Within HSE06 on r²SCAN geometries, an O atom (bonded to 2 In and 2 Ga; 3.12 Å from the defect) at an O vacancy holding one H (charge -1; as H on metal; the missing O was bonded to 2 In, 1 Ga and 1 Zn; nearest metals In at 2.1 Å, Ga at 2.1 Å, Zn at 2.2 Å, In at 2.3 Å and Zn at 3.3 Å) in amorphous-phase InGaZnO4 (remark: such values missed their lab check; a learned potential made the glass; it may ionize in a larger cell; metals trap two of the electrons, and in HSE06 such forms are almost never as stable as charge +1) is found to have a C_Q(¹⁷O) of -3.01 MHz.